Relaxed structures from a DFT study of the etch step (*NH)2(*O)SiF + HF(g) + HF(g) → (*NH)(*O)SiF2···*NH2 + HF(g) (HF adding across the Si-N back bond, with a second HF as the proton's relay; NH in place of two of the site's O neighbours) on α-cristobalite SiO2(101) with 4.9 single silanols per nm²

They can include metastable forms and reference structures, such as a clean host or a free molecule. Learned potentials proposed many of the starting structures, and made any amorphous part.

A slab (F3H19N2O61Si32), relaxed in r2SCAN+rVV10 with the first 40 atoms held:
117
Lattice="12.8567 0 0 -2.0524 12.6918 0 0 0 25" pbc="T T F"
H 7.08 2.814 6
H 3.353 5.987 6
H -0.375 9.16 6
H 8.755 12.333 6
H 1.73 0.184 6.474
H 10.859 3.357 6.474
H 7.132 6.53 6.474
H 3.405 9.703 6.474
O 5.86 1.102 7.332
O 2.133 4.275 7.332
O 11.262 7.448 7.332
O 7.535 10.621 7.332
Si 6.589 2.542 7.355
Si 2.862 5.715 7.355
Si -0.866 8.888 7.355
Si 8.264 12.061 7.355
Si 2.254 0.295 7.843
O 9.267 0.518 7.774
Si 11.383 3.467 7.843
O 5.539 3.691 7.774
Si 7.656 6.64 7.843
O 1.812 6.864 7.774
Si 3.929 9.813 7.843
O 10.941 10.037 7.774
O 0 2.816 7.898
O 9.129 5.989 7.898
O 5.402 9.162 7.898
O 1.675 12.335 7.898
Si 5.232 0.017 8.345
O 2.383 1.84 8.29
Si 1.505 3.19 8.345
O 11.512 5.013 8.29
Si 10.634 6.363 8.345
O 7.785 8.186 8.29
Si 6.907 9.536 8.345
O 4.058 11.358 8.29
O 7.806 2.577 8.414
O 4.078 5.75 8.414
O 0.351 8.923 8.414
O 9.481 12.096 8.414
Si 9.099 1.717 8.841
Si 5.376 4.893 8.845
Si 10.778 11.237 8.847
O 10.406 2.667 8.871
O 6.681 5.845 8.863
Si 1.652 8.065 8.856
O 2.954 9.022 8.861
O -0.776 12.192 8.863
O 5.285 0.633 9.838
O 1.533 3.852 9.818
O 10.667 7.001 9.825
O 6.951 10.183 9.822
O 8.891 1.11 10.342
O 5.173 4.296 10.327
O 10.545 10.669 10.338
O 1.483 7.5 10.356
Si 4.623 0.438 11.299
O 0.197 2.184 11.29
Si 0.93 3.63 11.295
O 9.256 5.41 11.348
Si 10.068 6.804 11.306
O 5.599 8.519 11.322
Si 6.352 9.938 11.292
O 1.774 11.718 11.275
O 3.601 1.657 11.603
O 9.068 8.029 11.639
O 5.337 11.164 11.623
O -0.103 4.814 11.657
Si 9.561 1.379 11.777
Si 5.749 4.498 11.825
Si -1.71 10.847 11.83
O 10.997 0.685 11.929
O 7.218 3.835 11.945
Si 2.027 7.71 11.873
O -0.261 10.16 11.919
O 3.502 7.079 12.038
O 9.641 2.933 12.134
O 5.896 6.06 12.191
O -1.519 12.413 12.206
Si 12.522 1.076 12.335
Si 8.724 4.264 12.348
O 2.14 9.277 12.253
Si 1.24 10.612 12.341
O 2.109 3.647 12.399
O 11.254 6.823 12.397
Si 5.038 7.419 12.386
O 7.537 10.04 12.39
N 5.823 0.484 12.521
Si 3.427 2.789 12.76
O 4.734 3.74 12.827
Si -0.282 5.964 12.8
O 1.007 6.929 12.848
Si 8.84 9.155 12.779
Si 5.097 12.208 12.812
O 10.122 10.138 12.863
N 8.598 0.564 13.06
H 5.594 1.039 13.35
H 9.27 0.012 13.599
H 8.278 1.375 13.764
O 12.495 1.636 13.851
O 8.896 4.801 13.868
O 5.159 7.982 13.892
O 1.327 11.176 13.853
H 1.066 12.081 14.045
O 3.184 2.063 14.189
O 8.462 8.487 14.209
F 5.062 11.475 14.206
H 0.455 1.91 14.279
O -0.465 5.326 14.272
H 6.035 8.129 14.266
H 8.564 4.129 14.492
H 11.545 4.913 14.463
H 8.986 7.747 14.529
F 7.874 2.411 14.604
H 3.96 2.045 14.775
H 6.642 2.113 14.948
F 5.698 1.76 15.103

A slab (F3H19N2O61Si32), relaxed in r2SCAN+rVV10 with the first 40 atoms held:
117
Lattice="12.8567 0 0 -2.0524 12.6918 0 0 0 25" pbc="T T F"
H 7.08 2.814 6
H 3.353 5.987 6
H -0.375 9.16 6
H 8.755 12.333 6
H 1.73 0.184 6.474
H 10.859 3.357 6.474
H 7.132 6.53 6.474
H 3.405 9.703 6.474
O 5.86 1.102 7.332
O 2.133 4.275 7.332
O 11.262 7.448 7.332
O 7.535 10.621 7.332
Si 6.589 2.542 7.355
Si 2.862 5.715 7.355
Si -0.866 8.888 7.355
Si 8.264 12.061 7.355
Si 2.254 0.295 7.843
O 9.267 0.518 7.774
Si 11.383 3.467 7.843
O 5.539 3.691 7.774
Si 7.656 6.64 7.843
O 1.812 6.864 7.774
Si 3.929 9.813 7.843
O 10.941 10.037 7.774
O 0 2.816 7.898
O 9.129 5.989 7.898
O 5.402 9.162 7.898
O 1.675 12.335 7.898
Si 5.232 0.017 8.345
O 2.383 1.84 8.29
Si 1.505 3.19 8.345
O 11.512 5.013 8.29
Si 10.634 6.363 8.345
O 7.785 8.186 8.29
Si 6.907 9.536 8.345
O 4.058 11.358 8.29
O 7.806 2.577 8.414
O 4.078 5.75 8.414
O 0.351 8.923 8.414
O 9.481 12.096 8.414
Si 9.107 1.716 8.855
O 10.407 2.674 8.865
Si 5.378 4.893 8.851
O 6.678 5.849 8.862
Si 1.648 8.062 8.857
O 2.95 9.025 8.862
Si 10.776 11.236 8.85
O -0.77 12.187 8.865
O 1.549 3.909 9.782
O 10.658 7.022 9.816
O 6.921 10.169 9.826
O 5.219 0.606 9.866
O 5.212 4.289 10.342
O 10.542 10.664 10.336
O 8.931 1.136 10.36
O 1.461 7.483 10.351
O 0.313 2.152 11.207
Si 0.924 3.647 11.236
O 9.163 5.407 11.224
Si 4.528 0.432 11.308
Si 9.988 6.8 11.262
O 5.471 8.553 11.316
Si 6.279 9.947 11.282
O 1.816 11.684 11.491
O 3.55 1.662 11.649
O -0.189 4.76 11.587
O 9.001 8.026 11.608
O 5.292 11.215 11.58
Si 9.56 1.404 11.837
Si -1.754 10.842 11.846
Si 5.723 4.522 11.865
Si 1.952 7.658 11.889
O 11.052 0.819 11.964
O -0.311 10.136 11.954
O 9.65 2.99 12.148
O 7.191 3.871 12.095
O 3.428 7.035 12.08
O 5.834 6.089 12.203
O -1.534 12.401 12.209
Si 12.592 1.116 12.316
O 2.11 3.79 12.323
Si 8.734 4.307 12.338
O 2.062 9.212 12.303
O 11.153 6.775 12.383
Si 4.957 7.441 12.396
O 7.447 9.999 12.394
Si 1.164 10.544 12.48
N 5.802 0.581 12.562
H 6.153 1.546 12.572
Si -0.395 5.893 12.736
Si 3.336 2.845 12.772
O 4.711 3.703 12.832
O 0.902 6.851 12.82
Si 8.77 9.141 12.765
O 10.046 10.131 12.843
Si 5.216 12.254 12.8
N 8.558 0.617 12.968
H 5.265 0.501 13.523
O -0.095 1.782 13.789
O 8.94 4.929 13.824
H 8.647 0.95 13.925
O 5.086 8.01 13.897
O 1.074 11.056 13.989
F 4.919 11.47 14.129
H 0.804 1.774 14.156
O 2.89 2.219 14.186
H 9.843 4.903 14.17
O -0.772 5.185 14.152
O 8.414 8.442 14.184
H 5.962 8.185 14.26
H -0.309 4.377 14.395
H 8.871 7.634 14.434
H 1.668 11.716 14.393
H 3.491 1.544 14.586
F 4.618 0.418 14.79
F 6.81 1.442 15.213
H 5.946 1.029 15.273
